Computed values

## trigonal SbI₃ in #162
rVV10 results
incompressibility: 15 GPa

## tetragonal Mn₂Ag₃ in #139
MACE-MPA-0 (machine-learned potential) results
remark: not the ground state
incompressibility: 91 GPa

## cubic Sc₃PbO in #221
PBEsol results
incompressibility: 104 GPa

## cubic Li₃N in #221
LDA results
incompressibility: 46 GPa

## cubic CoAl₂ in #225
PBEsol results
incompressibility: 126 GPa

## hexagonal HfMoS₂Te₂ in #187
r²SCAN+rVV10 results
incompressibility: 41 GPa

## tetragonal TaZnAl₂ in #123
r²SCAN results
incompressibility: 140 GPa

## rhombohedral Zr₃WSe₆ in #148
PET-OMat-S (machine-learned potential) results
incompressibility: 74 GPa

## tetragonal HfMgTi₂Sb₂ in #107
PBEsol results
incompressibility: 93 GPa

## trigonal Pt₂In₃ in #164
PBEsol results
incompressibility: 129 GPa

## monoclinic Cu₃AsCl₃ in #6
r²SCAN results
incompressibility: 33 GPa

## cubic PdBr₂ in #205
PET-OMat-S (machine-learned potential) results
incompressibility: 59 GPa

## monoclinic CI₂OS in #14
rVV10 results
incompressibility: 10 GPa

## triclinic C₆H₈Ga₂O₄ in #2
r²SCAN+D3(BJ) results
incompressibility: 27 GPa

## tetragonal ScFeBC in #129
MACE-MPA-0 (machine-learned potential) results
incompressibility: 127 GPa

## orthorhombic Ag₇Mg in #69
PET-OMAD-S (machine-learned potential) results
incompressibility: 100 GPa

## tetragonal CrPt₄AuP in #123, with the lattice vectors of CrPt₄CoP
PET-OMat-S (machine-learned potential) results
incompressibility: 327 GPa

## orthorhombic Ti₂RhNiAg₂Al₂ in #42
PET-OMat-S (machine-learned potential) results
incompressibility: 125 GPa

## Rh7Ag in Fm-3m
PET-OMat-S (machine-learned potential) results
incompressibility: 211 GPa

## cubic Ta₃Ni in #223, with the lattice vectors of Ta₃Ru
PBEsol results
incompressibility: 184 GPa

## ZrMo3 in Fm-3m
PBEsol results
incompressibility: 220 GPa

## Ta5Mn4Ni in P4/mmm
PBEsol results
incompressibility: 251 GPa

## orthorhombic CaLuSi₂ in #38
PBEsol results
incompressibility: 78 GPa

## tetragonal CsRbPtCl₄Br₂ in #119
PET-OMat-S (machine-learned potential) results
incompressibility: 8 GPa

## monoclinic UCd₂P₂O₁₀ in #12
PET-OMat-S (machine-learned potential) results
incompressibility: 73 GPa

## orthorhombic Au₃Cu in #59
PBEsol results
incompressibility: 171 GPa

## Au6BBi2 in Fm-3m
PBEsol results
incompressibility: 130 GPa

## orthorhombic Cs₂AuAs in #63
HSE06 results
incompressibility: 17 GPa

## trigonal HgGeTe in #156
r²SCAN+rVV10 results
incompressibility: 23 GPa

## monoclinic Fe₂Pd₃Ni₃ in #6
EAM (force field) results
incompressibility: 151 GPa

## tetragonal LiAg₂TaSe₄ in #111
AM05 results
incompressibility: 18 GPa

## rhombohedral BaAuCu₂ in #166
PET-OMat-S (machine-learned potential) results
incompressibility: 50 GPa